First-principles data

Task: estimate the LDA on r2SCAN+rVV10 geometries result for a freestanding (-111)-oriented monoclinic HfO2 (P21/c) thin film with a thickness of 6 cation layers (bare, doped with 1 Nb for Hf and 1 N for O per 44 Å² cell, dopants in the middle layers) (remark: not checked against measurements).
Answer: solution energy (taking up monoclinic NbON and giving off monoclinic HfO2) 0.599 eV per Nb and magnitude of the doping-induced change in the vacuum-level step 0.04 eV